Calculated properties

formula	space group	functional	remark	alloy formation enthalpy from the P2/m parent compounds Y3Sc3In2N8 and Y3Al3In2N8 [meV atom⁻¹]
Y3Sc2AlIn2N8	P2/m	MACE-MPA-0 (machine-learned potential)	doubtful: the cell and its end members may not have kept one structure	14.06